DFT results

initially bare anatase TiO2(101), after adsorbing 5.2 HCl per nm², 1.16 nm² cell | r²SCAN+rVV10 | ⟨q<sub>Bader</sub>⟩ before modification, surface O sites taking up 1 added H -1.04 e | mean net atomic charge (Bader) after modification, surface O with 1 added H neighbours -1.23 e | pre-modification average O–Ti back-bond distance (bonds that remain unbroken) at surface O sites that bind 1 added H 1.829 Å | mean d(O–Ti) of intact back bonds, post-modification, surface O with 1 added H 1.985 Å
HF-treated Al<sub>2</sub>O<sub>3</sub>(0001) (alpha phase, bare before treatment, 0.7 molecules adsorbed per nm²), 1.37 nm² cell | r²SCAN+rVV10 | ⟨q<sub>Bader</sub>⟩ before modification, surface O sites taking up 1 added H -1.71 e | mean net atomic charge (Bader) after modification, surface O with 1 added H neighbours -1.51 e | pre-modification average O–Al back-bond distance (bonds that remain unbroken) at surface O sites that bind 1 added H 1.791 Å | mean d(O–Al) of intact back bonds, post-modification, surface O with 1 added H 1.949 Å
restructured bare (010) surface of β-Ga<sub>2</sub>O<sub>3</sub> following adsorption of 10.2 hydrogen atoms per square nanometer, 1.37 nm² cell | r²SCAN+rVV10 (remark: a rebuilt layer, which a real surface needn't reach) | ⟨q<sub>Bader</sub>⟩ before modification, surface O sites taking up 1 added H -1.26 e | mean net atomic charge (Bader) after modification, surface O with 1 added H neighbours -1.28 e | pre-modification average O–Ga back-bond distance (bonds that remain unbroken) at surface O sites that bind 1 added H 1.881 Å | mean d(O–Ga) of intact back bonds, post-modification, surface O with 1 added H 1.967 Å
(100)-(2×1) Si<sub>0.5</sub>Ge<sub>0.5</sub> with a single H on each dimer atom, after trading 3.3 H per nm² for I, 1.23 nm² cell | r²SCAN+rVV10 (remark: one random arrangement of the alloy) | ⟨q<sub>Bader</sub>⟩ before modification, surface Ge sites taking up 1 added I 0.14 e | mean net atomic charge (Bader) after modification, surface Ge with 1 added I neighbours 0.08 e | mean length of the intact back bonds to Ge, Si before the modification (surface Ge bonded to 1 I of the added atoms) 2.431 Å | mean length of the intact back bonds to Ge, Si after the modification (surface Ge bonded to 1 I of the added atoms) 2.436 Å
initially bare Cu(110), after adsorbing 5.6 S per nm², 0.72 nm² cell | r²SCAN+rVV10 | ⟨q<sub>Bader</sub>⟩ before modification, surface Cu sites taking up 2 added S 0.00 e | mean net atomic charge (Bader) after modification, surface Cu with 2 added S neighbours 0.30 e | ⟨d(Cu–Cu)⟩ of the intact back bonds before modification for surface Cu bonded to 2 of the added S atoms 2.474 Å | average length of the unbroken Cu–Cu back bonds after surface modification, for surface Cu atoms with 2 added S attached 2.550 Å
surface obtained by adsorbing 3.4 HBr per nm² on bare a-InGaZnO<sub>4</sub>, 1.16 nm² cell | r²SCAN+rVV10 (remark: a rebuilt layer, which a real surface needn't reach; one patch of a glass that a learned potential made) | ⟨q<sub>Bader</sub>⟩ before modification, surface O sites taking up 1 added H -1.24 e | mean net atomic charge (Bader) after modification, surface O with 1 added H neighbours -1.26 e | mean length of the intact back bonds to Ga, In, Zn before the modification (surface O bonded to 1 H of the added atoms) 1.891 Å | mean length of the intact back bonds to Ga, In, Zn after the modification (surface O bonded to 1 H of the added atoms) 1.993 Å
structurally rearranged OH-functionalized amorphous Ta<sub>2</sub>O<sub>5</sub> that has adsorbed 3.1 HF molecules per square nanometer, 1.27 nm² cell | r²SCAN+rVV10 (remark: one patch of a glass that a learned potential made) | ⟨q<sub>Bader</sub>⟩ before modification, surface O sites taking up 1 added H -1.19 e | mean net atomic charge (Bader) after modification, surface O with 1 added H neighbours -1.23 e | pre-modification average O–Ta back-bond distance (bonds that remain unbroken) at surface O sites that bind 1 added H 1.948 Å | mean d(O–Ta) of intact back bonds, post-modification, surface O with 1 added H 2.108 Å
initially uncovered monoclinic-phase HfO<sub>2</sub> (-111) facet following adsorption of 10.7 HF per square nanometre, 1.31 nm² cell | r²SCAN+rVV10 (remark: a rebuilt layer, which a real surface needn't reach) | initial mean Bader charge on lifted surface Hf with 6 bonds to added F 2.69 e | mean net Bader charge after modification, lifted surface Hf atoms bonded to 6 added F atoms 2.88 e
hydroxylated wurtzite ZnO(0001) with 5.6 bridging OH per nm², plus 1.8 HF per nm² adsorbed on it, 1.08 nm² cell | r²SCAN+rVV10 (remark: a rebuilt layer, which a real surface needn't reach; the polar slab has an unscreened field) | ⟨q<sub>Bader</sub>⟩ before modification, surface O sites taking up 1 added H -1.25 e | mean net atomic charge (Bader) after modification, surface O with 1 added H neighbours -1.26 e | pre-modification average O–Zn back-bond distance (bonds that remain unbroken) at surface O sites that bind 1 added H 2.147 Å | mean d(O–Zn) of intact back bonds, post-modification, surface O with 1 added H 2.048 Å
OH/H<sub>2</sub>O-terminated GaN(0001) (3:1, one ligand on every top Ga) after HCl adsorption at 5.7 nm⁻², 1.05 nm² cell | r²SCAN+rVV10 (remark: a rebuilt layer, which a real surface needn't reach; the polar slab has an unscreened field; the starting surface has a lower form) | ⟨q<sub>Bader</sub>⟩ before modification, surface N sites taking up 1 added H -1.66 e | mean net atomic charge (Bader) after modification, surface N with 1 added H neighbours -1.53 e | pre-modification average N–Ga back-bond distance (bonds that remain unbroken) at surface N sites that bind 1 added H 1.939 Å | mean d(N–Ga) of intact back bonds, post-modification, surface N with 1 added H 1.929 Å
silicon (111) surface, fully hydrogen-terminated with one H per top Si atom, after adsorbing 10.4 H per nm², 1.15 nm² cell | r²SCAN+rVV10 (remark: a rebuilt layer, which a real surface needn't reach) | initial mean Bader charge on lifted surface Si with 1 bonds to added H 0.33 e | mean net Bader charge after modification, lifted surface Si atoms bonded to 1 added H atoms 1.01 e | Si–Si distance prior to modification, averaged over the intact back bonds of a lifted surface Si that ends up bound to 1 added H 2.346 Å | average length of the intact Si–Si back bonds after surface modification, for a lifted surface Si bonded to 1 added H 2.337 Å
1L MoS<sub>2</sub>, adsorbed oxygen at an areal density of 11.5 atoms/nm², 1.40 nm² cell | r²SCAN+rVV10 (remark: a rebuilt layer, which a real surface needn't reach) | ⟨q<sub>Bader</sub>⟩ before modification, surface Mo sites taking up 1 added O 1.33 e | mean net atomic charge (Bader) after modification, surface Mo with 1 added O neighbours 1.51 e | pre-modification average Mo–S back-bond distance (bonds that remain unbroken) at surface Mo sites that bind 1 added O 2.403 Å | mean d(Mo–S) of intact back bonds, post-modification, surface Mo with 1 added O 2.404 Å
O adsorbed on clean Pt(111), coverage 30.0 nm⁻², 0.80 nm² cell | r²SCAN+rVV10 (remark: a rebuilt layer, which a real surface needn't reach; r2SCAN+rVV10's magnetism here may be an artefact) | initial mean Bader charge on lifted surface Pt with 6 bonds to added O -0.05 e | mean net Bader charge after modification, lifted surface Pt atoms bonded to 6 added O atoms 1.56 e | Pt–Pt distance prior to modification, averaged over the intact back bonds of a lifted surface Pt that ends up bound to 6 added O 2.776 Å | average length of the intact Pt–Pt back bonds after surface modification, for a lifted surface Pt bonded to 6 added O 3.212 Å
AlN(10-10), with one OH on each top Al and one H on each top N, after adsorbing 6.5 HCl per nm², 0.93 nm² cell | r²SCAN+rVV10 (remark: a rebuilt layer, which a real surface needn't reach; the starting surface has a lower form) | ⟨q<sub>Bader</sub>⟩ before modification, surface Al sites taking up 1 added Cl 2.52 e | mean net atomic charge (Bader) after modification, surface Al with 1 added Cl neighbours 2.51 e | pre-modification average Al–N back-bond distance (bonds that remain unbroken) at surface Al sites that bind 1 added Cl 1.892 Å | mean d(Al–N) of intact back bonds, post-modification, surface Al with 1 added Cl 1.889 Å
α-cristobalite SiO<sub>2</sub>(101) with 4.9 single silanols per nm², after replacing 4.9 OH per nm² by F, 1.63 nm² cell | r²SCAN+rVV10 | ⟨q<sub>Bader</sub>⟩ before modification, surface Si sites taking up 1 added F 3.35 e | mean net atomic charge (Bader) after modification, surface Si with 1 added F neighbours 3.37 e | pre-modification average Si–O back-bond distance (bonds that remain unbroken) at surface Si sites that bind 1 added F 1.618 Å | mean d(Si–O) of intact back bonds, post-modification, surface Si with 1 added F 1.610 Å
initially uncovered monoclinic-phase ZrO<sub>2</sub> (-111) facet following adsorption of 1.5 HBr per square nanometre, 1.33 nm² cell | r²SCAN+rVV10 | ⟨q<sub>Bader</sub>⟩ before modification, surface O sites taking up 1 added H -1.21 e | mean net atomic charge (Bader) after modification, surface O with 1 added H neighbours -1.29 e | pre-modification average O–Zr back-bond distance (bonds that remain unbroken) at surface O sites that bind 1 added H 1.979 Å | mean d(O–Zr) of intact back bonds, post-modification, surface O with 1 added H 2.172 Å